Computed values

When potassium iodate (KIO₃) [#161] is calculated with r2SCAN (remark: without LO-TO splitting), the ω_max(Γ) is 795 cm-1. We ran r2SCAN on Li₅VSi₂O₉ [#1] and found that its calculated VBM–CBM gap is 4.44 eV. When Nb₂CAs MAX phase is calculated with r2SCAN, the current spin polarisation (positive for majority spin) is 0.0 %, the lowest intraband plasma frequency over all polarization directions is 4.81 eV, the maximum plasma frequency over all directions is 5.80 eV, the resistivity–MFP product is 12.7 10⁻¹⁶ Ω m², the ρλ along the best axis is 10.7 10⁻¹⁶ Ω m² and the ρλ along the worst axis is 14.1 10⁻¹⁶ Ω m². When SrGe₂B₂O₈ [#62] is calculated with DD-r2SCANH with spin-orbit coupling, the lowest direct band-to-band transition energy minus band gap in DD-r2SCANH is 0.00 eV. We ran vdW-DF-cx on TaNbS2Cl2 [Pm] and found that its calculated minimum direct energy gap is 1.19 eV. When Rb2ScInO4 [P-3m1] is calculated with HSE06, the calculated VBM–CBM gap is 4.21 eV. We ran r2SCAN on YbPdAl [#63] and found that its volumetric mass density is 8.58 g cm⁻³, its energy relative to competing phases is 43 meV per atom, its crystal binding energy relative to isolated atoms is 4.05 eV per atom and its density of states at the Fermi level is 0.86 per eV per atom. When TlAgS [#62] is calculated with r2SCAN+rVV10, the net magnetization is 0.00 μB per atom. We ran r2SCAN on NaLuSiO₄ [#62] and found that its net magnetization is 0.00 μB per atom. When silver orthovanadate (Ag₃VO₄) [#31] is calculated with r2SCAN, the net magnetization is 0.00 μB per atom. When Ba₄ZrO₆ [#167] (temperature: 300) is calculated with Boltzmann equation in r2SCAN, the orientationally averaged κ_lat at room temperature from r2SCAN is 2.04 W/(m·K), the lattice thermal conductivity along the least conductive direction at room temperature (BTE, r2SCAN) is 1.75 W/(m·K), the ratio of largest to smallest principal lattice thermal conductivity at room temperature from the phonon Boltzmann equation at the r²SCAN level is 1.50, the average frequency-normalised phonon linewidth at room temperature (Boltzmann transport, r2SCAN) is 3.3 % and the relative coherence contribution to the lattice thermal conductivity at room temperature (BTE, r2SCAN) is 19 %. We ran PBEsol on PuPt₄Ge₁₂ [#204] and found that its volumetric mass density is 9.94 g cm⁻³ and its density of states at the Fermi level is 0.77 per eV per atom. When CaAu2 [P6/mmm] is calculated with r2SCAN+rVV10, for the best-conducting or the mean polarisation, the lowest plasmon excitation energy (polarization-averaged or polarized along the best-conducting direction) is 8.42 eV. We ran r2SCAN on K2OsO2Cl4 [I4/mmm] (element: O, hole: whole) and found that its energy of the first peak relative to the first inflection point is 0.3 eV. We ran r2SCAN on TcH2 [Fm-3m] and found that its calculated VBM–CBM gap is 0.00 eV. We ran r2SCAN on B2 ScZn [Pm-3m] and found that its net magnetization is 0.00 μB per atom. We ran r2SCAN+rVV10 on NaIn₂AlF₆ [#225] and found that its formation energy is -2.90 eV per atom. We ran r2SCAN on Li2SrF4 [I422] and found that its cell volume per atom is 12.4 Å³ per atom. We ran r2SCAN+rVV10 on ZrSe₂Cl₂ [#12] and found that its cell volume per atom is 24.8 Å³ per atom. We ran anisotropic Eliashberg theory in PBEsol on Sr₂Cd [#139] and found that its anisotropic Eliashberg T_c is 0.0 K. We ran r2SCAN on CaAs₉ [#166] and found that its average C_abs/V of a small sphere in water (λ = 700–1350 nm) is 1.3 μm² per μm³ and its average C_abs/V of a small sphere in water (λ = 400–700 nm) is 3.2 μm² per μm³. We ran r2SCAN on yttrium(III) carbonate (Y₂(CO₃)₃) [#5] and found that its calculated minimum direct energy gap is 4.84 eV. We ran r2SCAN+rVV10, for the best-conducting or the mean polarisation on CaGa₃ [#141] (wavelength: 633, thickness: 10) and found that its lowest plasmon excitation energy (polarization-averaged or polarized along the best-conducting direction) is 13.69 eV. We ran r2SCAN+D4 on YAsS [C2/m] and found that its cell volume per atom is 20.6 Å³ per atom. When KAs₄O₆(N₃) [#191] is calculated with r2SCAN+rVV10, the potassium quadrupole asymmetry parameter is 0.00 and the magnitude of e²qQ/h for ³⁹K is 1.62 MHz. When bromine trifluoride (BrF₃) [#19] is calculated with r2SCAN+rVV10 (remark: without LO-TO splitting), the ω_max(Γ) is 623 cm-1. We ran r2SCAN on Y₂PtSe₂ [#164] and found that its static dielectric constant κ is 16.3. We ran r2SCAN+rVV10 on cubic carnegieite NaAlSiO₄ and found that its net magnetization is 0.00 μB per atom. We ran r2SCAN+rVV10 on In₂Al₂Si₃O₁₀ [#43] and found that its formation energy is -2.72 eV per atom. When BiRhS [#198] is calculated with r2SCAN+D4, the cell volume per atom is 19.5 Å³ per atom. We ran r2SCAN on ReNiRu₂ [#25] and found that its net magnetization is 0.00 μB per atom. When ZnAl₂SiP₄ [#17] is calculated with r2SCAN+rVV10, the cell volume per atom is 19.6 Å³ per atom.